{"formula": "ZnSnO2", "sg": "C2/m", "xc": "hybrid DFT (HSE06)", "Λ50 at room temperature (phonon BTE, HSE06) [nm]": 8.6, "direction-averaged LTC in the isotopically pure limit at room temperature (phonon BTE at the HSE06 level) [W/(m·K)]": 2.29, "τ_4ph⁻¹/τ_tot⁻¹ for heat-carrying phonons at room temperature (HSE06, Boltzmann equation) [%]": 24.2, "phonon thermal conductivity in the direction of highest conductivity at room temperature from HSE06 Boltzmann transport calculations [W/(m·K)]": 4.38}
{"formula": "Hf4SiC2", "sg": "Cmcm", "xc": "DFT (r2SCAN)", "crystallographic density Dx [g cm⁻³]": 11.79, "formation energy with respect to competing phases [meV/atom]": 66, "E_coh [eV/atom]": 7.37, "DOS at EF [per eV per atom]": 0.33}
{"formula": "MoTlCs2F6", "sg": "Fm-3m", "case": "anion: F", "xc": "r2SCAN+U", "energy change on hydrolysis to give HF [eV per H₂O]": 0.48}
{"formula": "Ir2ThGe2", "sg": "P4/nmm", "xc": "DFT (r2SCAN)", "ρph(300 K) along the best-conducting direction (r2SCAN) [μΩ-cm]": 50.61}
{"formula": "(211)-oriented Ag2Mg4La surface", "sg": "P4_2/mnm", "xc": "DFT (r2SCAN)", "surface energy per unit area [J m⁻²]": 0.89}
{"formula": "Ga3AlBi4", "sg": "P-43m", "xc": "Boltzmann equation in r2SCAN", "remark": "without scattering by electrons; metallic, and in good metals electrons carry most of the heat; the lattice part leaves out scattering by electrons, so may be too high", "ratio of maximum to minimum directional lattice thermal conductivity at room temperature from the Boltzmann transport equation with the r2SCAN functional": 1.00, "smallest principal value of the lattice thermal conductivity tensor at room temperature from the Boltzmann transport equation with r²SCAN [W/(m·K)]": 18.49, "average lattice thermal conductivity at room temperature (r2SCAN) [W/(m·K)]": 18.49}
{"formula": "1T-hafnium ditelluride", "sg": "P-3m1", "xc": "HSE06, intrinsic part, bands filled at 300 K", "σSH (HSE06) [ħ/e S/cm]": -10, "HSE06 spin Hall conductivity with spin polarization parallel to the spin current [ħ/e S/cm]": 55}
{"formula": "AlGeO3", "sg": "C2/m", "case": "carriers: electrons", "xc": "PBEsol, with HSE06's band energies", "μn from full matrix elements, maximum over axes [cm²/(V s)]": 47, "weighted electron mobility μ(m*_DOS/me)^(3/2) [cm²/(V s)]": 29, "electron momentum relaxation time [fs]": 18, "absolute value of the Seebeck coefficient S at n = 10¹⁸ cm⁻³ (n-type, same model) [μV K⁻¹]": 420, "acoustic phonon contribution to electron resistivity (to the nearest 5%) [%]": 10, "DOS effective mass m*d of electrons with HSE06 band energies [mₑ]": 0.83}
{"formula": "RaSn3O4", "sg": "P-62c", "xc": "hybrid DFT (HSE06)", "formation energy [eV/atom]": -1.65}
{"formula": "PtGeTe", "sg": "P213", "xc": "hybrid DFT (HSE06)", "theoretical minimum direct band gap [eV]": 0.87, "theoretical electronic band gap Eg with SOC included [eV]": 0.51}
{"formula": "V3Ti3Mn2Li4O16", "sg": "P1", "xc": "r2SCAN+U", "shear modulus μ [GPa]": 54, "Young's modulus [GPa]": 140}
{"formula": "IrLaSr", "sg": "Pnma", "xc": "r2SCAN, with independent particles", "imaginary refractive index k of the film at 365 nm": 2.24, "n_film(365 nm)": 2.67}